Calculated properties

Compound & Space group & System & Functional & Remark & E$_{form}$ [eV] \\
\hline
Pb$_{2}$HfTiO$_{6}$ & I4mm & neutral oxygen-site vacancy (next to 1 Ti), 30-atom simulation cell, with respect to the elemental phases & SevenNet-0 (machine-learned potential) & doubtful & 4.91 \\
ordered Hf$_{0.75}$Zr$_{0.25}$O$_{2}$ & Pmm2 & neutral oxygen-site vacancy (site 6 of 6), 24-atom simulation cell, with respect to the elemental phases & MACE-MPA-0 (machine-learned potential) & - & 5.92 \\
SnSi$_{13}$ & Cm & neutral silicon self-interstitial, 42-atom simulation cell, Sn-rich chemical potentials & DFT-LDA & doubtful: it includes the strain energy of another functional's geometry & 2.59 \\
SiO$_{2}$ & C2 & neutral oxygen-site vacancy (site 5 of 5), 24-atom simulation cell, O-rich chemical potentials & DFT-LDA & doubtful: it includes the strain energy of another functional's geometry & 5.84 \\
W$_{3}$VS$_{8}$ & Pmm2 & neutral vanadium-on-tungsten antisite (site 2 of 3), 24-atom simulation cell, with respect to the elemental phases & PBE+D3(BJ) & - & 0.00 \\
LaCu$_{2}$Ge$_{2}$ & I4/mmm & neutral hydrogen interstitial, 25-atom simulation cell, with respect to the elemental phases & DFT (PBE) & - & 0.50 \\
Ga4PAs3 & I-42m & neutral As vacancy (site 2 of 2), 32-atom cell, from the pure elements & PBE+D3 & doubtful: it includes the strain energy of another functional's geometry & 3.21 \\
ordered Hf$_{0.75}$Ti$_{0.25}$Se$_{2}$ & P2/m & neutral hafnium self-interstitial, 24-atom simulation cell, with respect to the elemental phases & PBE+D3(BJ) & doubtful & -1.81 \\